Computed values

PBE run on ordered Hg0.5Zn0.5Te (space group R3m), (11-20) surface, 6.8 Å slab finished: surface energy σ = 0.16 J m⁻²
PBEsol run on ordered Sc0.5Al0.5N (space group R-3m), (11-20) surface, 6.1 Å slab finished: surface energy σ = 2.66 J m⁻²
MACE-MPA-0 (machine-learned potential) run on HfZrSi2 (space group P21/m), (100) surface, 10.6 Å film finished: surface energy σ = 1.90 J m⁻²
PET-OMat-S (machine-learned potential) run on TiCrC2 (space group R-3m), (11-20) surface, 8.8 Å slab finished: surface energy σ = 2.49 J m⁻²
PBE+D3 run on Na2Ag3Cl5 (space group C2/m), (010) surface, 5.9 Å slab (remark: doubtful: it includes the strain energy of another functional's geometry) finished: surface energy σ = 0.60 J m⁻²
PBE run on LaIr2As2 (space group P4/nmm), (110) surface, 6.5 Å slab finished: surface energy σ = 1.01 J m⁻²
PBE run on HfIrSi2 (space group Pmn21), (100) surface, 4.0 Å slab finished: surface energy σ = 1.51 J m⁻²
PBE run on YAl3N4 (space group C2/m), (100) surface, 14.8 Å slab finished: surface energy σ = 1.90 J m⁻²
r²SCAN run on CuAl2-type CrSb2, (101) surface, 8.6 Å slab (remark: doubtful: it includes the strain energy of another functional's geometry) finished: surface energy σ = 0.49 J m⁻²
PBEsol run on ordered Hf0.5Zr0.5S2 (space group P21/m), (010) surface, 7.5 Å slab finished: surface energy σ = 0.85 J m⁻²
SevenNet-0 (machine-learned potential) run on HfTiO4 (space group P2/c), (001) surface, 7.6 Å film finished: surface energy σ = 1.06 J m⁻²
PET-MAD-S 1.6 (machine-learned potential) run on PtSeTe (space group P3m1), (11-20) surface, 7.8 Å slab finished: surface energy σ = 0.97 J m⁻²